Simulation summary

compound, symmetry, method, Ba 5p orbital occupancy per atom, centre of gravity of the occupied Ba 5p states with respect to the top of the valence band [eV], Au 5d orbital occupancy per atom, centre of gravity of the occupied Au 5d states with respect to the top of the valence band [eV], Ge 4s orbital occupancy per atom, centre of gravity of the occupied Ge 4s states with respect to the top of the valence band [eV]
monoclinic BaAu2GeSe2S2, C2, r²SCAN+rVV10, 6.0, -13.50, 9.6, -3.66, 1.3, -10.63